DFT results

D022 TaAl3 (space group I4/mmm), Ti substituting for Al (site 1 of 2), 6.67% Ti by HSE12s => density of states within about 0.4 eV of the Fermi level 0.197 states/eV per atom
FeZn2Al6 (space group P-62m, no. 189) by DFT (r2SCAN) => density of states within about 0.4 eV of the Fermi level 0.377 states/eV per atom
TaW4Ge2Si8 (space group I4/mmm, no. 139) by SG4 => density of states within about 0.4 eV of the Fermi level 0.192 states/eV per atom
ordered HfAl2.5Ga0.5 (space group C222, no. 21) by DFT (LDA) => density of states within about 0.4 eV of the Fermi level 0.343 states/eV per atom